adsorbate-free RuAl(110), ordered monolayer of the thiol C2H6S (R-SH → RS* + ½ H2, R = ethyl), 3.99 molecules/nm², 1 per cell
functional: BEEF-vdW on rev-vdW-DF2 geometries
remark: this kind of calculation missed its lab check; r2SCAN+rVV10's magnetism here may be an artefact; such changes were mostly too negative
coating-induced work function change: -1.12 eV

bare Rh(111), ordered monolayer of the phosphonic acid C6H7O3P (R-PO(OH)2 → RPO3* + H2, R = phenyl), 3.22 molecules per nm², 1 per cell
functional: optB88-vdW on rev-vdW-DF2 geometries
remark: this kind of calculation missed its lab check; such changes were mostly too negative; noisy by about 0.05 eV
coating-induced work function change: -1.09 eV